compound; system; theory; remark; mean ICOHP of the intact back bonds to Hf before the modification (surface O bonded to 1 H of the added atoms) [eV]; mean ICOHP of the intact back bonds to Hf after the modification (surface O bonded to 1 H of the added atoms) [eV]
1.9 HF/nm² adsorbed on hydroxylated monoclinic HfO2(001) with an initial bridging-OH coverage of 7.6 nm⁻²; 1.05 nm² cell; r2SCAN+rVV10; from a provisional projection; -6.67; -4.26